{"compound": "amorphous InGaZnO4 (cooled at 3 K/ps)", "system": "In atom (bonded to 5 O; 3.86 Å from the defect) at interstitial H (charge +1; as a hydroxyl; nearest metals Zn at 2.4 Å, Zn at 2.5 Å, In at 2.6 Å, In at 2.8 Å and Ga at 3.3 Å)", "method": "HSE06 on r2SCAN geometries", "remark": "such values missed their lab check, which had only other elements; a learned potential made the glass", "quadrupole coupling C_Q of ¹¹⁵In [MHz]": -326}
{"compound": "amorphous SiO2 surface bearing 4.1 OH groups per nm²", "system": "reaction C2H2N3* + H2 → triazole + H* at a full inhibitor layer of 1,2,4-triazole (bound by triazole + OH* → C2H2N3* + H2O; 3.4 per nm²), 1.45 nm² surface unit cell, gas-phase pressure of 10 Pa", "method": "transition-state theory on ωB97M-V//r2SCAN+rVV10", "remark": "r2SCAN+rVV10 missed its lab check on layers' densities and losses; one patch of a glass that a learned potential made; the slab has a lower form", "Arrhenius activation energy of the reaction from the adsorbed state (250 °C) [eV]": 1.55, "log10 of the rate constant of the reaction from the adsorbed state in s⁻¹ (250 °C)": -4.4, "log10 of the reverse rate constant in s⁻¹ (250 °C)": -1.2, "Arrhenius activation energy of desorption of the gaseous product (250 °C) [eV]": 0.65, "log10 of the rate constant of desorption of the gaseous product in s⁻¹ (250 °C)": 10.0, "log10 of the reaction probability per collision (250 °C)": -17.6}
{"compound": "amorphous ternary oxide containing indium and gallium in a mole ratio of 3 to 1", "system": "O atom (bonded to 2 In and 1 Ga at 1.79 to 2.12 Å), pristine, quenched model 2", "method": "HSE06 on r2SCAN geometries", "remark": "such values missed their lab check; a learned potential made the glass", "quadrupole coupling C_Q of ¹⁷O [MHz]": 4.79}
{"compound": "reaction RhCp(CO)2(g) + 2 AlH3(N(CH3)3)(g) → RhAl(s) + AlCp(g) + 2 N(CH3)3(g) + 2 CO(g) + 3 H2(g)", "method": "r2SCAN+rVV10//rev-vdW-DF2", "remark": "this method missed its lab check, putting depositions too far uphill", "electronic reaction energy [eV]": 0.20, "reaction free energy with each gas at 1 bar (200 °C) [eV]": -3.06, "reaction free energy with each gas at 1 bar (300 °C) [eV]": -3.68, "reaction free energy with each gas at 1 bar (400 °C) [eV]": -4.30}
{"compound": "reaction Co(iPr-dad)2(g) + SiH4(g) → CoSi(s) + 2 CH3CH(CH3)NCCHNC(CH3)CH3(g) + 4 H2(g)", "system": "iPr-dad: 1,4-diisopropyl-1,4-diazabutadiene", "method": "r2SCAN+rVV10//rev-vdW-DF2", "remark": "this method missed its lab check, putting depositions too far uphill", "electronic reaction energy [eV]": 3.12, "reaction free energy with each gas at 1 bar (200 °C) [eV]": -0.36, "reaction free energy with each gas at 1 bar (300 °C) [eV]": -0.96, "reaction free energy with each gas at 1 bar (400 °C) [eV]": -1.57}
{"compound": "gaseous IF6", "system": "name: iodine hexafluoride", "method": "B2GP-PLYP-D3(BJ)//ωB97X-D3(BJ)", "remark": "not checked against measurements", "vertical ionization energy [eV]": 11.04, "adiabatic ionization energy [eV]": 10.43, "vertical electron affinity [eV]": 4.22, "adiabatic electron affinity [eV]": 5.28, "anion vertical detachment energy [eV]": 6.14}
{"compound": "gas-phase reaction Al(CH3CH(CH2)CH3)Cl2 → Al(CH3CHCH2)Cl2 + CH3", "method": "ωB97M(2)//PBE0-D3(BJ)", "remark": "not checked against measurements", "reaction enthalpy at 298 K [kJ/mol]": 339.6}
{"compound": "bare Ir(111)", "system": "O atom (in MoO2; bonded to Mo, and to Ir of the surface) of the adsorbed product of the step MoO2Cl* → MoO2* + Cl* (earlier: MoO2Cl2 dissociates at its bond to Cl), coverage 0.98 per nm²", "method": "RPBE ΔSCF on r2SCAN+rVV10 geometries", "remark": "its lab check passed, but had no case like this; the product may have lower forms", "core-level O 1s binding energy (from the Fermi level, calibrated to one measured line) [eV]": 529.58}